| formula | case | theory | remark | stable charge with the Fermi level at the VBM of monolayer MoS2 [e] | stable charge with the Fermi level at the CBM of monolayer MoS2 [e] |
|---|---|---|---|---|---|
| V_S carrying 2 extra H atoms near the amorphous HfO2/single-layer MoS2 interface | located in the single layer of MoS2, 1.5 Å off interface #1 | HSE06+D3(BJ) | one site in one model; shallow levels aren't counted; the passivant doesn't stay bonded at the defect; its depth differs with its charge; a broken-symmetry spin state | 3 | 0.00 |